surface obtained by adsorbing 5.5 HF per nm² on the bare (001) face of anatase TiO2, cell area 1.28 nm² / r²SCAN+rVV10 (remark: a rebuilt layer, which a real surface needn't reach; from a provisional projection; the starting surface has a lower form) / initial-state average ICOHP of the back bonds to Ti left unbroken, for surface O that gains 2 added H neighbours -5.30 eV / mean ICOHP of the intact O–Ti back bonds after modification, for surface O bonded to 2 added H -2.79 eV